Q: What does TASK give for Li₂TlAsS₄ (I-42m, No. 121)?
A: The optical absorption threshold at 10 per micron is 3.836 eV, the reflectivity at 589 nm is 15.38 %, the index of refraction at 589 nm is 2.291, the extinction coefficient k at 589 nm is 0.000, the index of refraction at 193 nm is 2.369 and the extinction coefficient k at 193 nm is 1.289.